Simulation summary

1. CoCuAl4 (space group R-3m): GGA-PBEsol elastic constant C33 179.4 GPa, elastic constant C44 49.14 GPa, Drude plasma energy (mean over directions) 6.257 eV, Drude plasma energy (in the basal plane) 6.581 eV, Drude plasma energy (along c) 5.554 eV, resistivity times mean free path, ρλ (mean over directions) 9.431 10⁻¹⁶ Ω m²
2. FePdPt2 (space group P4/mmm): GGA-PBEsol elastic constant C33 303.1 GPa, elastic constant C44 109.9 GPa, largest spin moment on one atom 3.250 μB, Poisson's ratio (Hill average) 0.337, longitudinal speed of sound in a polycrystal 4.682 km/s, transverse speed of sound in a polycrystal 2.322 km/s
3. MgLaCo2P2 (space group P-3m1): r²SCAN elastic constant C33 224.0 GPa, elastic constant C44 77.95 GPa, Poisson's ratio (Hill average) 0.255, longitudinal speed of sound in a polycrystal 6.059 km/s, transverse speed of sound in a polycrystal 3.477 km/s, elastic Debye temperature 459.8 K
4. Ti4GaSiC2 (space group P-6m2): GGA-PBEsol elastic constant C33 309.8 GPa, elastic constant C44 132.6 GPa, Poisson's ratio (Hill average) 0.198, longitudinal speed of sound in a polycrystal 8.086 km/s, transverse speed of sound in a polycrystal 4.960 km/s, elastic Debye temperature 694.0 K